cubic Hf3Rh (space group Fm-3m, No. 225), in the Nb3Rh lattice
functional: DFT (r2SCAN)
resistivity at 300 K: 24.4 μΩ cm

hexagonal LiTaO2 (space group P6_3/mmc, No. 194)
functional: DFT (PBEsol)
elastic constant C33: 257.7 GPa
elastic constant C44: 65.51 GPa
highest zone-centre vibration of the computed cell: 680.0 cm⁻¹
Poisson's ratio (Hill average): 0.227
longitudinal speed of sound in a polycrystal: 5.809 km/s
transverse speed of sound in a polycrystal: 3.452 km/s

rhombohedral Zr3Mo2 (space group R-3m, No. 166)
functional: DFT (r2SCAN)
volume: 19.7 Å³ per atom

MgHg2Zn3Te6 (space group P3m1)
functional: PET-OMAD-S+D3(BJ) (machine-learned potential)
shear modulus (Hill average): 13.88 GPa
Young's modulus (Hill average): 37.93 GPa
elastic constant C11: 66.25 GPa
elastic constant C12: 41.20 GPa
elastic constant C13: 31.38 GPa
elastic constant C33: 86.80 GPa

orthorhombic TaNb2HfN4 (space group Pmm2, No. 25)
functional: PET-OMAD-S (machine-learned potential)
bulk modulus: 288 GPa

SrGaN (space group P4/nmm)
functional: mBEEF
volume: 19.2 Å³ per atom

triclinic Cu4Zn2Si2Se5S3 (space group P1, No. 1), [001]–[100] shear strain: +4.5%
functional: hybrid DFT (HSE06)
calculated band gap: 2.07 eV

tetragonal Ag2RhCu (space group P4mm, No. 99)
functional: PET-OMat-S (machine-learned potential)
bulk modulus: 126 GPa